DFT results

formula, space group, case, method, result
BaPtSi3, "I4mm, tetragonal", -, LDA, electronic density of states near the Fermi level (within about 0.2 eV) 0.317 states/eV per atom
TiTaSb, "I4/mmm, tetragonal", -, PBEsol, electronic density of states near the Fermi level (within about 0.2 eV) 0.624 states/eV per atom
MoP, "P63/mmc, hexagonal", -, MS2, electronic density of states near the Fermi level (within about 0.2 eV) 0.429 states/eV per atom; average vF 5.881 10⁵ m/s; energy per atom referenced to the WC-type structure 44.39 meV per atom
Ti4Cu3Hg, "I4/mmm, tetragonal", -, PBEsol, electronic density of states near the Fermi level (within about 0.2 eV) 1.125 states/eV per atom
VFeCoGe, "F-43m, cubic", on the lattice of VFeCoSi, LDA, electronic density of states near the Fermi level (within about 0.2 eV) 0.664 states/eV per atom; average vF 1.795 10⁵ m/s; near-EF spin polarization 68.33 %; maximum spin magnetic moment on a single atom 0.949 μ_B
SrLaAuGa, "F-43m, cubic", -, PBEsol, electronic density of states near the Fermi level (within about 0.2 eV) 0.710 states/eV per atom; average vF 4.619 10⁵ m/s; G_Hill 22.60 GPa; Hill-averaged Young's modulus 59.51 GPa; C11 74.56 GPa; C12 43.90 GPa
TaMo2, Cmcm, -, r2SCAN, electronic density of states near the Fermi level (within about 0.2 eV) 0.431 states/eV per atom
Ti2TaCu6, "P6/mmm, hexagonal", -, r2SCAN, electronic density of states near the Fermi level (within about 0.2 eV) 0.464 states/eV per atom
Zr3NiO, Cmcm, +2% biaxial strain in the (001) plane, r2SCAN, electronic density of states near the Fermi level (within about 0.2 eV) 0.711 states/eV per atom; strain energy 11.90 meV per atom; mean in-plane stress (negative in compression) 5.776 GPa
CoV2S6, "C2/m, monoclinic", -, rVV10+SOC, electronic density of states near the Fermi level (within about 0.2 eV) 0.449 states/eV per atom; maximum spin magnetic moment on a single atom 0.511 μ_B; maximum absolute local orbital moment 0.009 μ_B
Zn2RuGa3, "R-3m, rhombohedral", -, PBEsol, electronic density of states near the Fermi level (within about 0.2 eV) 0.246 states/eV per atom; G_Hill 50.71 GPa; Hill-averaged Young's modulus 131.7 GPa; C11 142.3 GPa; C12 58.26 GPa; C13 101.2 GPa
HfTi2NbN4, "P3m1, trigonal", -, mBEEF, electronic density of states near the Fermi level (within about 0.2 eV) 0.431 states/eV per atom